Ba2MgB6O12 (R-3, #148) by HSE06 -> calculated smallest direct band-gap energy Eg,dir 7.68 eV
Na2S2O3 (Cmc21, #36) by r2SCAN -> calculated smallest direct band-gap energy Eg,dir 4.35 eV
RaSrO2 (Fd-3m, #227) by r2SCAN -> calculated smallest direct band-gap energy Eg,dir 2.64 eV
K2MgBr4 (I4/mmm, #139) by HSE06 -> calculated smallest direct band-gap energy Eg,dir 5.22 eV